Simulation summary

## clean Ru(0001), reaction [C2H5O]* + Hf(NEtMe)4 → NEtMe* + [C2H5O]Hf(NEtMe)3 (Hf(NEtMe)4 = tetrakis(ethylmethylamido)hafnium) at a full inhibitor layer of ethanol (bound by EtOH → C2H5O* + ½ H2; 5.7 per nm²), less one molecule per cell,, surface cell area 1.57 nm²
optB88-vdW//r2SCAN+rVV10 results
remark: not checked against measurements; the separated products may be too high
ΔE, separated reactants → separated products: 0.60 eV

## the reaction CHCHC* → CHC* + CH* on Ir(111)
rev-vdW-DF2 results
remark: not checked against measurements
reaction energy with each species adsorbed separately: 0.00 eV

## the reaction CH3C(O)2CHC(CH3)O* → acac* + O* on Cu(111), acac: acetylacetonate
rev-vdW-DF2 results
remark: not checked against measurements
reaction energy with each species adsorbed separately: -0.29 eV

## loss of one H atom from adsorbed CH₃C to the surface, forming CH₂C* and H*, on Al-terminated RuAl(100)
rev-vdW-DF2 results
remark: not checked against measurements
reaction energy with each species adsorbed separately: 0.16 eV

## reaction cyclo[CH(Si)CHCHCHCH]* → (Cp)* + Si* on Si-terminated NiSi2(111)
optB88-vdW//rev-vdW-DF2 results
remark: not checked against measurements
reaction energy with each species adsorbed separately: -0.24 eV

## H/Si(001)-(2×1) with one subsurface Sb atom under the active site, reaction H* + H* → H2(g) (recombinative desorption) at neighbouring atoms of two dimers in one row (Si-H and Si-H), 2.36 nm² supercell
rev-vdW-DF2//r2SCAN+rVV10 results
remark: not checked against measurements; its electronic state is in doubt
overall reaction energy, products separated: 1.12 eV
pre-desorption reaction energy (to adsorbed products): 1.08 eV
energy cost of desorbing the gaseous product from the surface: 0.04 eV

## the reaction CH3C(O)2CHC(CH3)O* → acac* + O* on Co(0001), acac: acetylacetonate
r2SCAN+rVV10//rev-vdW-DF2 results
remark: not checked against measurements
reaction energy with each species adsorbed separately: -0.34 eV

## elementary step MoH₂* + H* → MoH* + H₂* on β-Mo₂N(001) with mixed Mo/N termination
rev-vdW-DF2 results
remark: this method puts whole depositions too far uphill
reaction energy with each species adsorbed separately: 0.85 eV

## H-covered Si₀.₅Ge₀.₅(100)-(2×1) in which both atoms of every dimer carry one H each, reaction Ge-H* + SiH2Cl2 → Ge-Cl* + SiH3Cl, surface cell area 1.22 nm²
rev-vdW-DF2//r2SCAN+rVV10 results
remark: not checked against measurements; one random arrangement of the alloy
reaction energy before product desorption, relative to the separated reactants: -0.14 eV
ΔE, separated reactants → separated products: 0.10 eV
reaction energy for desorption of the gaseous product: 0.24 eV

## dissociation step *Zn(C₂H₅)F → *ZnF + *C₂H₅ on the (111) facet of Rh
RPBE//rev-vdW-DF2 results
remark: this method puts whole depositions too far uphill
reaction energy with each species adsorbed separately: -0.54 eV

## amorphous Si3N4 with 4.3 NH2 and 4.3 NH per nm², reaction RuO4 → RuO4* (in which the surface's Si-N bond parts) at a full inhibitor layer of butylamine (bound by BuNH2 → C4H11N*; 1.7 per nm²), less one molecule per cell,, 1.16 nm² cell
rev-vdW-DF2//r2SCAN+rVV10 results
remark: not checked against measurements; its edge-sharing tetrahedra may be unusually reactive; one patch of a glass that a learned potential made; other bonds change too; the slab has a lower form
reaction energy before product desorption, relative to the separated reactants: -0.23 eV

## CH₃NH₂* → CH₂NH₂* + H* step on ruthenium/silicon-terminated CsCl-type RuSi(110)
optB88-vdW//rev-vdW-DF2 results
remark: not checked against measurements
reaction energy with each species adsorbed separately: 0.61 eV